Ti4Mn3Pd intermetallic (P4/mmm); SevenNet-l3i5 (machine-learned potential); elastic constant C44: 38.18 GPa; Poisson's ratio (Hill average): 0.362; longitudinal speed of sound in a polycrystal: 5.457 km/s; transverse speed of sound in a polycrystal: 2.539 km/s; elastic Debye temperature: 353.6 K
potassium cadmium tin chloride K2CdSnCl6 (R3); PET-OMAD-S (machine-learned potential); elastic constant C44: 9.49 GPa; Poisson's ratio (Hill average): 0.371; longitudinal speed of sound in a polycrystal: 3.533 km/s; transverse speed of sound in a polycrystal: 1.602 km/s; elastic Debye temperature: 175.1 K
mercury zinc selenide HgZn6Se7 (R3m); PET-OMat-S (machine-learned potential); elastic constant C44: 21.81 GPa; Poisson's ratio (Hill average): 0.300; longitudinal speed of sound in a polycrystal: 3.939 km/s; transverse speed of sound in a polycrystal: 2.104 km/s; elastic Debye temperature: 240.7 K
titanium gallium platinum phosphide TiGaPt10P2 (I4/mmm); PET-MAD-S 1.6 (machine-learned potential); elastic constant C44: 53.42 GPa; Poisson's ratio (Hill average): 0.356; longitudinal speed of sound in a polycrystal: 4.136 km/s; transverse speed of sound in a polycrystal: 1.954 km/s; elastic Debye temperature: 264.3 K
BeZn3N2O (P4/mmm); HISS; elastic constant C44: 35.62 GPa; Poisson's ratio (Hill average): 0.370; longitudinal speed of sound in a polycrystal: 6.238 km/s; transverse speed of sound in a polycrystal: 2.832 km/s; elastic Debye temperature: 440.9 K
Ir2AlIn intermetallic (P-3m1); MACE-MPA-0 (machine-learned potential); elastic constant C44: 49.51 GPa; Poisson's ratio (Hill average): 0.382; longitudinal speed of sound in a polycrystal: 4.348 km/s; transverse speed of sound in a polycrystal: 1.900 km/s; elastic Debye temperature: 256.5 K
AgNiSn intermetallic (F-43m); LDA; elastic constant C44: 27.12 GPa; Poisson's ratio (Hill average): 0.390; longitudinal speed of sound in a polycrystal: 4.296 km/s; transverse speed of sound in a polycrystal: 1.822 km/s; elastic Debye temperature: 237.1 K
Mg4AuCu2Ga intermetallic (R-3m); MACE-MPA-0 (machine-learned potential); elastic constant C44: 21.80 GPa; Poisson's ratio (Hill average): 0.324; longitudinal speed of sound in a polycrystal: 3.957 km/s; transverse speed of sound in a polycrystal: 2.021 km/s; elastic Debye temperature: 262.3 K
samarium copper germanide SmCuGe (P4/nmm); PET-OMat-S (machine-learned potential) (remark: not the ground state); elastic constant C44: 45.09 GPa; Poisson's ratio (Hill average): 0.259; longitudinal speed of sound in a polycrystal: 4.327 km/s; transverse speed of sound in a polycrystal: 2.466 km/s; elastic Debye temperature: 300.1 K
In5N4As (R3m); MACE-MPA-0 (machine-learned potential); elastic constant C44: 28.27 GPa; Poisson's ratio (Hill average): 0.339; Vickers hardness (empirical estimate): 5.018 GPa; longitudinal speed of sound in a polycrystal: 4.619 km/s; transverse speed of sound in a polycrystal: 2.282 km/s; elastic Debye temperature: 289.2 K
lithium cadmium scandium telluride LiCd2ScTe4 (I-42m); PET-OMAD-S (machine-learned potential); elastic constant C44: 9.14 GPa; Poisson's ratio (Hill average): 0.384; longitudinal speed of sound in a polycrystal: 2.907 km/s; transverse speed of sound in a polycrystal: 1.262 km/s; elastic Debye temperature: 131.9 K
Hg5S4Te (I-4); MACE-MPA-0 (machine-learned potential); elastic constant C44: 20.42 GPa; Poisson's ratio (Hill average): 0.351; longitudinal speed of sound in a polycrystal: 2.875 km/s; transverse speed of sound in a polycrystal: 1.377 km/s; elastic Debye temperature: 150.0 K
barium tantalum cobalt oxide BaTaCoO6 (P312); PBEsol; elastic constant C44: 31.87 GPa; largest spin moment on one atom: 1.231 μB; Poisson's ratio (Hill average): 0.341; longitudinal speed of sound in a polycrystal: 4.880 km/s; transverse speed of sound in a polycrystal: 2.397 km/s; elastic Debye temperature: 330.3 K
Ag4Pt intermetallic (R-3m); MACE-MPA-0 (machine-learned potential); elastic constant C44: 24.55 GPa; Poisson's ratio (Hill average): 0.354; longitudinal speed of sound in a polycrystal: 3.597 km/s; transverse speed of sound in a polycrystal: 1.711 km/s; elastic Debye temperature: 221.9 K
Co2Pd2Cu intermetallic (I4mm); EAM (force field); elastic constant C44: 82.20 GPa; Poisson's ratio (Hill average): 0.353; longitudinal speed of sound in a polycrystal: 4.810 km/s; transverse speed of sound in a polycrystal: 2.293 km/s; elastic Debye temperature: 327.4 K
titanium cobalt nickel silicide TiCo2NiSi5 (P3m1); GFN1-xTB (tight binding); elastic constant C44: 27.75 GPa; Poisson's ratio (Hill average): 0.323; longitudinal speed of sound in a polycrystal: 5.731 km/s; transverse speed of sound in a polycrystal: 2.933 km/s; elastic Debye temperature: 405.7 K
HfY4Ge3O14 (R-3m); SevenNet-0+D3(BJ) (machine-learned potential); elastic constant C44: 104.8 GPa; Poisson's ratio (Hill average): 0.293; longitudinal speed of sound in a polycrystal: 7.050 km/s; transverse speed of sound in a polycrystal: 3.816 km/s; elastic Debye temperature: 558.2 K
Ca4Ag3Ge (R-3m); SevenNet-l3i5 (machine-learned potential); elastic constant C44: 17.40 GPa; Poisson's ratio (Hill average): 0.292; longitudinal speed of sound in a polycrystal: 3.749 km/s; transverse speed of sound in a polycrystal: 2.033 km/s; elastic Debye temperature: 229.7 K
Pd2Lu2Li2SiGe (R3m); PET-OMat-S (machine-learned potential); elastic constant C44: 36.52 GPa; Poisson's ratio (Hill average): 0.310; longitudinal speed of sound in a polycrystal: 4.225 km/s; transverse speed of sound in a polycrystal: 2.218 km/s; elastic Debye temperature: 290.8 K
TiMn4In intermetallic (F-43m); r²SCAN (remark: doubtful); elastic constant C44: 57.32 GPa; largest spin moment on one atom: 3.749 μB; Poisson's ratio (Hill average): 0.245; longitudinal speed of sound in a polycrystal: 4.984 km/s; transverse speed of sound in a polycrystal: 2.897 km/s; elastic Debye temperature: 374.0 K
LaNiSn intermetallic (P6_3/mmc); PET-OMat-S (machine-learned potential); elastic constant C44: 27.67 GPa; Poisson's ratio (Hill average): 0.422
MgSiBi2 (P4/mmm); PET-OMat-S (machine-learned potential); elastic constant C44: 4.41 GPa; Poisson's ratio (Hill average): 0.416; longitudinal speed of sound in a polycrystal: 2.899 km/s; transverse speed of sound in a polycrystal: 1.100 km/s; elastic Debye temperature: 125.7 K
MgK2GeS4 (I-42m); PET-MAD-S 1.6 (machine-learned potential); elastic constant C44: 12.58 GPa; Poisson's ratio (Hill average): 0.259; longitudinal speed of sound in a polycrystal: 4.401 km/s; transverse speed of sound in a polycrystal: 2.510 km/s; elastic Debye temperature: 288.1 K
strontium titanium antimonide SrTiSb (I4/mmm); SevenNet-l3i5 (machine-learned potential) (remark: doubtful: it relaxed to a cell whose proportions differ from the given one's by over 8%); elastic constant C44: 18.95 GPa; Poisson's ratio (Hill average): 0.287; longitudinal speed of sound in a polycrystal: 3.724 km/s; transverse speed of sound in a polycrystal: 2.035 km/s; elastic Debye temperature: 216.4 K